PBEsol on HSE06 geometries predicts that an N vacancy with added O (charge -1; 1.4 Å into the GaN from the interface at the Ga face (0001) of GaN; nearest its centre are O at 0.0 Å, Ga at 1.9 Å and Ga at 1.9 Å) in a stack of GaN capped with SiO2 on its polar surfaces (remark: atoms' shifts narrowly missed their lab check; one small model of the interface) has a defect-induced ΔEB(N 1s) (initial state, one atom 3.2 Å from the defect center, lower of 2 distinct values there) of -0.42 eV, an initial-state N 1s core-level shift (CLS) in binding energy due to the defect for a single atom at 3.2 Å from its centre (higher in value of 2 inequivalent sites there) of -0.20 eV, an initial-state O 1s binding energy shift due to the defect, for a single atom 3.3 Å from the defect centre of -0.29 eV, an initial-state N 1s binding energy shift due to the defect, for a single atom 3.3 Å from the defect centre of -0.32 eV, an initial-state Ga 2p binding energy shift due to the defect, for a single atom 3.4 Å from the defect centre of -0.26 eV and an initial-state N 1s binding energy shift due to the defect, for a single atom 3.4 Å from the defect centre of -0.74 eV.